{"compound": "In2Ga4AlP7", "space_group": "Imm2, orthorhombic", "system": "under uniaxial strain of +2% in the [100] direction, other dimensions fixed", "method": "HSE06 hybrid DFT", "calculated bandgap energy [eV]": 1.91}
{"compound": "Cd3Zn3S4Se2", "space_group": "P3m1", "method": "HSE06 hybrid DFT", "calculated min. direct gap [eV]": 2.224}
{"compound": "half-Heusler TiIrSb", "space_group": "F-43m", "system": "+2.4% uniaxial strain along [110], other dimensions held", "method": "PET-OMAD-S+D3(BJ) (machine-learned potential)", "ΔE vs. the undeformed cell [meV per atom]": 6.505, "stress along the uniaxial loading direction (positive for tension) [GPa]": 4.945}
{"compound": "In7PAs5Sb", "space_group": "R3m", "method": "DFT (PBEsol)", "atomic volume [Å^3/atom]": 28.7}
{"compound": "Ti4Pt4In2BiSb", "space_group": "I-4, tetragonal", "system": "under uniaxial strain of +4.5% in the [110] direction, other dimensions fixed", "method": "HSE06 hybrid DFT", "calculated min. direct gap [eV]": 1.036}
{"compound": "ordered In0.75Al0.25P0.5As0.5", "space_group": "P3m1, trigonal", "system": "uniaxial strain ∥ [1-100]: -1.5%", "method": "DFT-LDA", "ΔE vs. the undeformed cell [meV per atom]": 1.574, "stress along the uniaxial loading direction (positive for tension) [GPa]": -1.342}
{"compound": "Zr3Pt2LiZn3", "space_group": "P-62m, hexagonal", "system": "lattice fixed to that of Zr3Pt2PdZn3", "method": "HISS", "DOS near E_F (about ±0.2 eV) [states/eV per atom]": 0.399}
{"compound": "NaGeSb", "space_group": "P3m1, trigonal", "method": "DFT (PBEsol)", "remark": "without LO-TO splitting", "highest-frequency Γ mode without LO–TO splitting [1/cm]": 222}
{"compound": "HgPb2I4", "space_group": "C2/m", "method": "r2SCAN meta-GGA", "mass density [g/cc]": 5.174, "average nearest-neighbor distance ⟨d_NN⟩ [Å]": 3.359, "unit-cell parameter a [Å]": 20.98, "lattice constant b [Å]": 4.603, "lattice parameter c [Å]": 8.034, "lattice parameter β (conventional cell) [deg]": 111.8}
{"compound": "Ca3AgMg2", "space_group": "P4/mmm, tetragonal", "method": "DFT (PBEsol)", "calculated bandgap energy [eV]": 0.00}
{"compound": "PbSi5C6", "space_group": "P31m", "method": "DFT (PBEsol)", "static relative permittivity": 12.5}
{"compound": "V2Ru3Zn", "space_group": "P4/mmm, tetragonal", "system": "under uniaxial strain of -2.4% in the [001] direction, other dimensions fixed", "method": "r2SCAN meta-GGA", "min. optical phonon freq. at Γ (imag. as negative) [1/cm]": 124.3}
{"compound": "Ba2VO4", "space_group": "I4/mmm", "system": "+3% biaxial strain in the (100) plane, other dimensions held", "method": "vdW-DF2", "DOS near E_F (about ±0.2 eV) [states/eV per atom]": 0.429, "spin polarization near E_F [%]": 97.62, "largest local magnetic moment (spin contribution) [Bohr magnetons]": 0.923}
{"compound": "PdNiAgIn2", "space_group": "P3m1", "system": "at 4 GPa", "method": "vdW-DF3-opt1", "atomic volume [Å^3/atom]": 17.3}
{"compound": "ScAlSn", "space_group": "Cmcm, orthorhombic", "method": "PET-OMat-S (machine-learned potential)", "remark": "without LO-TO splitting", "highest-frequency Γ mode without LO–TO splitting [1/cm]": 286}
{"compound": "AuCuIn4", "space_group": "P4/mmm", "system": "+1% biaxial strain in the (110) plane", "method": "HSE06 hybrid DFT", "min. optical phonon freq. at Γ (imag. as negative) [1/cm]": 63.36}